DFT results

RPBE predicts that Si diffusion along the Σ13 (510)[001] symmetric tilt grain boundary in bcc W (remark: the same calculation in r2SCAN missed its lab check; may depend on the cell's width) has a migration barrier of the pair of substitutional Si and a vacancy on W sites (along [001]) of 2.18 eV and a migration barrier of the Si interstitial or interstitialcy (along [1-50]) of 4.90 eV.